First-principles data

With rev-vdW-DF2, we obtain for the band of the O-H stretch of weakly hydrogen-bonded OH bonded to Si (2 modes per cell) at the reacting site after the step O-H* + SiMe3(NMe2) → O-SiMe3* + HNMe2 on α-cristobalite SiO2(101) with 4.9 single silanols per nm² (1.6 nm² cell) (remark: the product may have lower forms) a mean length of the stretching bonds of 0.974 Å.
With GGA-PBEsol, we obtain for the band of the Ge-Cl stretch of Cl bonded to Ge (one mode per cell) at the reacting site after the step SiHCl3(g) → SiHCl2* + Cl* (at two bonded surface atoms (bare Ge and bare Ge)) on otherwise H-terminated Si(110) (cell area 1.3 nm²) (remark: the product may have lower forms) a mean length of the stretching bonds of 2.202 Å.
Calculations on the band of the antisymmetric N-H stretch of NH2 bonded to Hf (the higher in wavenumber of 2 such; one mode per cell) at the reacting site before the step N-HfCl(NH2)2* + NH3 → N-Hf(NH2)3* + HCl (earlier: HfCl4 binds at N-H and loses Cl as HCl, then NH3 replaces the grafted group's Cl with NH2, releasing HCl (twice)) on β-Si3N4(0001) with surface densities of 6.0 nm⁻² for NH2 and 6.0 nm⁻² for NH (cell area 1.5 nm²) with rev-vdW-DF2 yield a mean length of the stretching bonds of 1.022 Å.
Calculations on the band of the symmetric N-H stretch of NH2 bonded to two Hf (one mode per cell) at the reacting site before the step N-H* + SiMe3(NMe2) → N-SiMe3* + HNMe2 on aminated monoclinic HfO2(001), with 3.8 bridging NH2 and 3.8 bridging OH per nm² (1.1 nm² cell) with rev-vdW-DF2 yield a mean length of the stretching bonds of 1.023 Å.